[r²SCAN on HSE06 geometries] rutile titanium dioxide, Cu incorporated on the Ti sublattice (CuTi), charge -1, spin 1, about D2h symmetry, nucleus: Ti with 6 O at 1.90 to 1.99 Å, 2.92 Å from the atom with the most spin, mean of 2 alike (remark: hardly checked against measurements for such a metal; in a test radical the isotropic part was over 25% off the all-electron value): isotropic HFCC of titanium-47 = 1.14 MHz, A_dip(⁴⁷Ti) (A∥ = A_iso + 2A_dip) = 0.19 MHz